Crystal  Symmetry  Case  Method  Remark  ΔH_f [eV/atom]
Rb₈AgAuBr₆  Immm  -  PET-OMAD-S (machine-learned potential)  -  -1.33
SrCrF₆  Fm3̄m  -  MS-B86bl  -  -2.92
Rh₇Au₂  P3̄1m  -  HSE06  doubtful: it includes the strain energy of another functional's geometry  0.16
PbMg₅S₄Se₂  P3m1  -  TPSS  doubtful: it includes the strain energy of another functional's geometry  -1.26
BaMgAg₂Nb₂O₈  P3̄  -  HSE06  doubtful: two programs disagree under PBEsol  -2.31
Hf2ReS3Se3  Cm  -  PBEsol  doubtful: it includes the strain energy of another functional's geometry  -1.02
Ni₃Au₂Ga  Cmmm  -  r²SCAN  -  -0.09
ordered In₀.₅Ga₂.₅BP₄  R3m  -  PET-OMat-S (machine-learned potential)  -  -0.18
ReRu₃Co₂  Amm2  -  SevenNet-l3i5 (machine-learned potential)  -  0.02
Ga₅AlN₃P₃  Cm  -  PBEsol  -  -0.41
2H-NbSe₂  -  -  rev-vdW-DF2  doubtful: a label or description may not fit the structure that was computed  -0.87
La₄AsP₂Se  P2/m  -  r²SCAN  -  -2.00
C₂₀H₁₆Cl₄Cu₄P₄  P1̄  -  HSE06+D3(BJ)  -  -0.04
BaLaP₂O₈  P3̄m1  -  GAM  -  -2.50
PdAu₅Zn₄  Cmmm  -  r²SCAN  -  -0.27
ordered YAs₀.₁₂₅P₀.₃₇₅Sb₀.₅  I4/mmm  -  MACE-MPA-0 (machine-learned potential)  -  -1.29
ScTiIr₂  P4/mmm  -  r²SCAN  -  -1.05
PtPdSi₂  Fm3̄m  -  PET-OMat-S (machine-learned potential)  -  -0.27
Ba₂NiO₃F  P4/nmm  -  r2SCAN+rVV10  -  -2.60
HfZrMoSe₆  P312  -  r2SCAN+rVV10  -  -1.16
Sr₃VN₃  Cmcm  -  vdW-DF2  -  -1.13
Cs₅AuO₂Te  P4/mmm  -  LDA  doubtful: it includes the strain energy of another functional's geometry  -1.15
VNi₄S₄  I4̄2m  -  HSE06  -  -0.50
Ti₃Te₄  P6₃/m  -  PBEsol  -  -0.80
In6GaBi  P4/mmm  -  HSE06  doubtful: it includes the strain energy of another functional's geometry  0.03
LaSeI  Pnma  -  HSE06  -  -2.01
Au₂CuP  P4/mmm  -  r²SCAN  -  0.26
ordered Mg₀.₅Cd₀.₅Te  Cm  Cm ordering, 54% unlike pairs  SevenNet-0+D3(BJ) (machine-learned potential)  -  -0.59
Ti₄InCN₂  P6̄m2  -  SCAN  doubtful: it includes the strain energy of another functional's geometry  -1.29
Hf₅ZrMnMg₅  Imm2  -  GAM  doubtful: it includes the strain energy of another functional's geometry  0.18
Au₄Ag₄Cd  I4/mmm  -  PBEsol  -  -0.09
TiVMo₂N₂  Amm2  -  SCAN+rVV10  doubtful: it includes the strain energy of another functional's geometry  -0.83